At the DFT (r2SCAN) level, Ba3Rh2Sn4 (C2/m, monoclinic) shows an imaginary part of the interband dielectric function at 0.5 eV of 36, an imaginary part of the interband dielectric function at 0.75 eV of 26, an imaginary part of the interband dielectric function at 1 eV of 24, an imaginary part of the interband dielectric function at 1.25 eV of 19, an imaginary part of the interband dielectric function at 1.5 eV of 17 and an imaginary part of the interband dielectric function at 2 eV of 14.

According to r2SCAN+rVV10, PdTe2Se4 (Cmmm) has an imaginary part of the interband dielectric function at 0.5 eV of 129, an imaginary part of the interband dielectric function at 0.75 eV of 126, an imaginary part of the interband dielectric function at 1 eV of 71, an imaginary part of the interband dielectric function at 1.25 eV of 35, an imaginary part of the interband dielectric function at 1.5 eV of 22 and an imaginary part of the interband dielectric function at 2 eV of 13.

At the DFT (r2SCAN) level, Sr2Pt6BP (R-3m, rhombohedral) shows an imaginary part of the interband dielectric function at 3 eV of 8.9 and an imaginary part of the interband dielectric function at 5 eV of 5.2.

According to DFT (r2SCAN), YRh2Zn2 (P4/mbm, tetragonal) has an imaginary part of the interband dielectric function at 3 eV of 13 and an imaginary part of the interband dielectric function at 5 eV of 8.3.

According to DFT (r2SCAN), Zr2RuZn (P4/mmm, tetragonal) has an imaginary part of the interband dielectric function at 3 eV of 13 and an imaginary part of the interband dielectric function at 5 eV of 10.

According to DFT (r2SCAN), Mn2MoAl (P4/mmm, tetragonal) has an imaginary part of the interband dielectric function at 0.5 eV of 34, an imaginary part of the interband dielectric function at 0.75 eV of 22, an imaginary part of the interband dielectric function at 1 eV of 28, an imaginary part of the interband dielectric function at 1.25 eV of 25, an imaginary part of the interband dielectric function at 1.5 eV of 20 and an imaginary part of the interband dielectric function at 2 eV of 18.

According to DFT (r2SCAN), Ca4AuBi (P21/m, monoclinic) has an imaginary part of the interband dielectric function at 3 eV of 9.6 and an imaginary part of the interband dielectric function at 5 eV of 5.1.

According to r2SCAN+rVV10, PdInBi (Cmcm, orthorhombic) has an imaginary part of the interband dielectric function at 3 eV of 9.9 and an imaginary part of the interband dielectric function at 5 eV of 6.9.

According to DFT (r2SCAN), AuSnP2 (C2/m, monoclinic) has an imaginary part of the interband dielectric function at 3 eV of 14 and an imaginary part of the interband dielectric function at 5 eV of 8.9.

At the DFT (r2SCAN) level, Ti2VIr (P4/mmm, tetragonal) shows an imaginary part of the interband dielectric function at 3 eV of 20 and an imaginary part of the interband dielectric function at 5 eV of 12.

According to DFT (r2SCAN), MoCrRh2 (I4/mmm, tetragonal) has an imaginary part of the interband dielectric function at 0.5 eV of 101, an imaginary part of the interband dielectric function at 0.75 eV of 50, an imaginary part of the interband dielectric function at 1 eV of 52, an imaginary part of the interband dielectric function at 1.25 eV of 49, an imaginary part of the interband dielectric function at 1.5 eV of 42 and an imaginary part of the interband dielectric function at 2 eV of 43.

At the DFT (r2SCAN) level, CaIn2 (P63/mmc) shows an imaginary part of the interband dielectric function at 3 eV of 15 and an imaginary part of the interband dielectric function at 5 eV of 3.5.